| crystal | space group | case | functional | result |
|---|---|---|---|---|
| cubic Laves phase Fe2Gd | - | double counting: fixed, kelvin: 600 | PBEsol+DMFT at 600 K with a fixed double counting | magnetic-ion contribution to the states at the poorer edge of the DMFT gap (0 if there is no gap or a wide band sets it) 0.0 % |
| pyrite-type ZnSe2 | Pa-3 | - | GGA-PBE | magnetic moment per atom 0.00 μB per atom |
| WRuN2 | R3m | - | rev-vdW-DF2 | magnetic moment per atom 0.00 μB per atom |
| IrFeLa2O6 | P21/c | - | r²SCAN | maximum spin polarization of the current over all directions 0.0 %; max. AM spin splitting 0.00 eV; mean altermagnetic spin-splitting energy ⟨ΔE⟩ 0.000 eV; E(lowest non-altermagnetic order) − E(lowest altermagnetic order) -25.4 meV per magnetic atom |
| Zn2CuCa2P3 | P3m1 | - | r2SCAN+rVV10 | ΔEf -0.88 eV per atom |
| FeSbS | P21/c | - | r2SCAN+rVV10 | magnetic moment per atom 0.00 μB per atom |
| Mn2Bi2Tl3F13 | P1 | - | r²SCAN | theoretical Eg 2.26 eV |
| Cs2MgTe2O6 | R-3m | - | HISS | theoretical HISS band gap 5.59 eV; theoretical excess of the smallest direct bandgap over the fundamental bandgap at the HISS level 0.04 eV |
| ZnLu2PbO5 | Imm2 | - | r2SCANh | magnetic moment per atom 0.00 μB per atom |
| CsSbCl6 | R-3 | - | GGA-PBE | ΔEf -1.12 eV per atom |
| Na4SiSe4 | P-421c | - | r²SCAN | crystal density 3.17 g/cm3; crystal binding energy relative to isolated atoms 3.25 eV per atom |
| Cs5GdO4 | I-4 | - | GGA-PBE | theoretical Eg 1.89 eV |
| CrNiKF6 | F-43m | element: Cr | r2SCAN+U+V | mean U_LR (r2SCAN) 5.51 eV; r2SCAN linear-response inter-site V averaged over the ligands 1.79 eV |
| MgPt2Ga | I4/mmm | - | r²SCAN | modulus of elasticity in shear 65 GPa; elastic modulus (E) 173 GPa |
| Pd3K | Pm-3m | - | r²SCAN | maximum on-site magnetic moment 0.29 μ_B; magnetic polarization J 0.13 T; spin polarization ratio at the Fermi energy (absolute value) 32 %; E(lowest non-FM order) − E(FM) 5.4 meV per magnetic atom |
| SnSrLi2Se4 | I-42m | - | GGA-PBE | crystal density 4.26 g/cm3; E_hull (compound itself excluded from the hull) -2 meV atom⁻¹; crystal binding energy relative to isolated atoms 3.46 eV per atom |
| NiLiO2 | C2/m | - | r2SCAN+U+rVV10 | magnetic moment per atom 0.00 μB per atom |
| ZrMnO3 | R3c | - | r2SCAN+U+rVV10 | ΔEf -3.06 eV per atom |
| CsSiBS4 | I-4 | - | r²SCAN | ε∞ (r2SCAN) 3.53 |
| VNaF3 | Fddd | - | r2SCAN+rVV10 | ΔEf -2.99 eV per atom |
| InPd5Er2 | P4/mmm | - | r²SCAN | crystal density 11.37 g/cm3; E_hull (compound itself excluded from the hull) 88 meV atom⁻¹; density of states at the Fermi energy 0.52 per eV per atom |
| BaTlSn | P63/mmc | - | r²SCAN | theoretical Eg 0.00 eV |
| BaSb | P-62m | - | HSE | theoretical Eg 0.71 eV |
| AuCs2I7 | I4/mmm | - | r²SCAN | ΔEf -0.79 eV per atom |
| PdUAs | C2/m | - | r²SCAN | E_hull (compound itself excluded from the hull) 4 meV atom⁻¹; density of states at the Fermi energy 0.51 per eV per atom |
| CrNiO4 | Cmcm | - | HSE | theoretical direct gap Eg^dir 3.08 eV |
| WVNaO6 | P3 | compare: mixture | RPBE | V0 (RPBE) 13.96 Å³/atom; RPBE enthalpy of formation ΔHf at 0 K -2.089 eV per atom |
| Sn2InLa2 | Pbam | - | r²SCAN | volume per atom 30.9 Å³/atom |
| Au4P2S6 | P-1 | - | rev-vdW-DF2 | magnetic moment per atom 0.00 μB per atom |
| Mg3Zn7Te10 | P-4m2 | - | HSE | theoretical direct gap Eg^dir 2.41 eV |
| Nb2InAcO7 | Amm2 | - | r²SCAN | volume per atom 15.6 Å³/atom |
| NbFe2HgO6 | P-1 | - | r2SCAN+U | theoretical Eg 2.46 eV |